DFT results

[PBEsol] K3RbAg2Bi2 (space group Pm) (remark: doubtful): relative permittivity εr (electronic contribution, averaged over directions) = 8.570, orientationally averaged refractive index in the long-wavelength limit = 2.927
[PBEsol] Si2Se3O (space group C2): relative permittivity εr (electronic contribution, averaged over directions) = 5.560, isotropic average of the lattice thermal conductivity tensor at room temperature = 4.814 W/(m·K), average lattice thermal conductivity of the isotopically pure crystal at room temperature = 4.967 W/(m·K), orientationally averaged refractive index in the long-wavelength limit = 2.358